First-principles data

K3NpO6 (space group No. 14) was studied in r2SCAN, where its per-atom electron population of the occupied O(2p) states equals 4.5 and its mean energy of the filled oxygen 2p states measured from the valence band edge equals -2.89 eV.